compound  space group  method  energy relative to the composition-weighted average of Y₂Ni₂Si and Y₂Pd₂Si in their Immm forms [meV atom⁻¹]
Y₂NiPdSi  Cm  PET-OMat-S (machine-learned potential)  -1.368